Ba4PdSeI2 (space group P2/m), neutral Ba vacancy (next to 3 I, 1 Pd and 2 Se), 32-atom cell, from the pure elements
functional: r²SCAN+SOC
remark: doubtful: it includes the strain energy of another functional's geometry
defect formation energy: 1.0 eV

Mg2TaN3 (space group Cmc21), (100) surface, 15.2 Å film
functional: r2SCAN
electron affinity: 1.6 eV

Rh9BiP5 (space group P2, No. 3), dopants far apart
functional: HISS
density of states within about 0.4 eV of the Fermi level: 0.285 states/eV per atom

TiNb2As(100) surface (space group I-4, No. 82), 10.2 Å thick film
functional: optB88-vdW
work function: 4.1 eV

Ca2Bi2Se5 (space group P-3m1, No. 164), As substitutional on Se (next to 3 Bi), As doping level: 5%
functional: r²SCAN+D3(BJ)
lattice constant a: 4.152 Å
lattice constant c: 16.51 Å
mean distance from the doped site to its 3 nearest neighbours: 2.822 Å
change in volume per atom: -0.979 %

Sc5SbTe4 (space group I4/m, No. 87), S substitutional on Te, 1-in-12 replacement
functional: r²SCAN+SOC
remark: doubtful: it includes the strain energy of another functional's geometry
substitution energy: -1.7 eV

SrYAgSe3(010) surface (space group P2_1/m, No. 11), 8.2 Å thick film
functional: HSE06
remark: doubtful: it includes the strain energy of another functional's geometry
surface energy: 0.7 J/m2

Na6OTe2 (space group P-3m1, No. 164), neutral missing Te atom, 27-atom supercell, referenced to the pure elements
functional: PET-OMat-S (machine-learned potential)
defect formation energy: 3.6 eV